Calculated properties

Calculations on BaMo2O2(P2O7)2 in P21/c with r²SCAN+U yield an E_above_hull of 6 meV per atom and a crystal density of 3.84 g/cm³.

Calculations on a neutral V vacancy in V3B2 in P4/mbm (site 2a at 0 0 0, V-rich) with r2SCAN meta-GGA yield an unrelaxed defect formation energy of 4.07 eV and a Δμ<sub>tot</sub> of 0.0 μ_B.

With HSE06 hybrid DFT, we obtain for a random mixed crystal of YNb<sub>0.5</sub>Ta<sub>0.5</sub>O<sub>4</sub> in C2/c, No. 15 a computed band gap including spin-orbit coupling of 5.30 eV, a computed smallest direct gap of 5.57 eV and a computed bowing parameter b of the energy gap of 0.79 eV.

With r2SCAN meta-GGA, we obtain for Mn<sub>5</sub>Ge<sub>3</sub>(0001) in P6<sub>3</sub>/mcm, No. 193 (top layer half a plane of Mn, then Mn<sub>3</sub>Ge<sub>3</sub>) a μ<sub>loc</sub> (topmost Mn atoms) of 4.06 μ_B.

Calculations on BSeF in Pm, No. 6 with HSE06 hybrid DFT yield a computed 1L band gap of 4.46 eV.

Calculations on calcium on the strontium site in Sr<sub>3</sub>CaHf<sub>4</sub>O<sub>12</sub> in Pm, No. 6 (site 1a at 0.48 0 0.51, in the growth that favours it most) with r²SCAN with HSE06 band edges (remark: further charges may be stable) yield a formation energy with the Fermi level at midgap of 0.15 eV.

With r2SCAN meta-GGA, we obtain for Rh<sub>2</sub>AuSn<sub>4</sub>(0001) in R-3m, No. 166 (top layer Sn, then Rh) a vacuum work function of 4.10 eV.

With r2SCAN meta-GGA, we obtain for antiperovskite Ce<sub>3</sub>AlC(111) (top layer half a plane of C, then Ce<sub>3</sub>Al) a C surface-atom displacement along the outward normal, referenced to the slab center of -0.60 Å.

With r²SCAN with HSE06 band edges, we obtain for a cobalt dopant on a hafnium site in HfO<sub>2</sub> in Pca2<sub>1</sub>, No. 29 an unpaired-spin count for q = +2 of 1, an unpaired-spin count for q = +1 of 2, an unpaired-spin count for q = -1 of 4, an unpaired-spin count for q = -2 of 3 and an unpaired-spin count for q = -3 of 2.

Calculations on a germanium dopant on a silicon site neighboring an oxygen dopant on a carbon site in 4H-SiC in P6<sub>3</sub>mc, No. 186 with HSE06 hybrid DFT (remark: shallow levels aren't counted) yield a most positive stable net charge of 2 e and a most negative thermodynamically stable charge state of 0 e.

Calculations on a potassium dopant on a barium site in Ba<sub>2</sub>SrTeO<sub>6</sub> in R-3, No. 148 with r²SCAN with HSE06 band edges (remark: further charges may be stable) yield a charge-state transition level (-/0) referenced to the VBM of 1.03 eV and a charge-state transition level (-/0) under the CBM of 4.25 eV.

With r²SCAN with HSE06 band edges, we obtain for V on Mg's site in La3MgAlS7 in P63 (remark: further charges may be stable) a no-phonon line energy for electron trapping by the defect in charge state +1 of 2.03 eV, a Franck–Condon relaxation energy on electron trapping by the +1 charge state of 0.41 eV, a mean energy of the phonons coupled to electron capture by a center of charge +1 of 32 meV, a Huang–Rhys factor S (lower bound, electron capture, q = +1) of 12.7, a classical barrier for electron capture by multiphonon emission at a center of charge +1 of 1.61 eV and an E<sub>em</sub> (radiative e⁻ capture, initial charge +1) of 1.62 eV.

Calculations on TaTe<sub>2</sub> in P6<sub>3</sub>/mmc, No. 194 (layer: kind 2 of 2) with r²SCAN+rVV10 yield an electron affinity of the monolayer of 4.97 eV, a monolayer thickness between outermost atomic centers of 3.66 Å, a d<sub>interlayer</sub> (bulk) of 6.91 Å and a closest atomic contact between neighboring layers of 3.93 Å.

Calculations on gold diffusing interstitially in wurtzite ZnO (q = +1) with r2SCAN meta-GGA (remark: this method missed its lab check) yield a ΔE<sub>m</sub> for three-dimensional migration of 1.05 eV.

Calculations on a lithium dopant on a cadmium site in CdGaPS in R3m, No. 160 (in the growth that favours it most) with r²SCAN with HSE06 band edges (remark: further charges may be stable) yield a formation energy with the Fermi level at midgap of 0.42 eV.

With r2SCAN meta-GGA, we obtain for ZnS(10-10) in P6<sub>3</sub>mc, No. 186 (top layer Zn<sub>5</sub>S<sub>5</sub>, then Zn<sub>6</sub>S<sub>6</sub>, from the bulk band edges) an IP of 6.54 eV. In experiments on ZnS (phase not stated), the ionisation energy is 7.5 eV.

Calculations on interstitial chlorine in TaI<sub>2</sub>Cl<sub>3</sub> in P-1, No. 2 with r²SCAN+rVV10 with HSE06 band edges yield a spectral width of the emission at room temperature (h⁺ capture, initial q = -1) of 0.31 eV.

With r²SCAN with HSE06 band edges, we obtain for Zr on La's site in BaLa2O4 in Fd-3m (in the growth that favours it most) (remark: further charges may be stable) an E<sub>form</sub> at the VBM (q = +1) of -2.80 eV.

With r2SCAN meta-GGA, we obtain for a random mixed crystal of AgCuZnSiS<sub>4</sub> in Pc, No. 7 a ΔH<sub>mix</sub> of 10.9 meV per atom, a mixing enthalpy interaction parameter of 0.174 eV per shared site, a crystal density of 4.22 g/cm³ and an excess volume relative to Vegard's law of -0.2 %.

With r²SCAN with HSE06 band edges, we obtain for a vacancy on the aluminum sublattice in InAl<sub>2</sub>P<sub>3</sub> in Cc, No. 9 (site 4a at 0.0 0.25 0.5) a charge-state transition level (3-/2-) referenced to the VBM of 1.62 eV and a charge-state transition level (3-/2-) under the CBM of 0.70 eV.

With r²SCAN with HSE06 band edges, we obtain for a magnesium dopant on a gallium site in In<sub>3</sub>GaP<sub>4</sub> in P-43m, No. 215 (in the growth that favours it most) a formation energy with the Fermi level at midgap of 0.28 eV.

Calculations on the (101) surface of BaRh2Ge2 in I4/mmm (ending in half a plane of Ba over Rh) with r2SCAN meta-GGA yield a Ba surface-atom displacement along the outward normal, referenced to the slab center of -0.14 Å.

Calculations on a germanium–oxygen divacancy in rutile GeO<sub>2</sub> with HSE06 hybrid DFT (remark: v_Ge–v_O can rearrange into a lower defect) yield a metastable charge-state transition level (-/0) referenced to the VBM of 1.09 eV and a metastable charge-state transition level (-/0) under the CBM of 2.65 eV.

With r²SCAN with HSE06 band edges, we obtain for a vacancy on the copper sublattice in MgCuP in Pnma, No. 62 (in the growth that favours it most) an E<sub>form</sub> at the VBM (q = 0) of 0.36 eV and an E<sub>form</sub> at the VBM (q = -1) of 0.37 eV.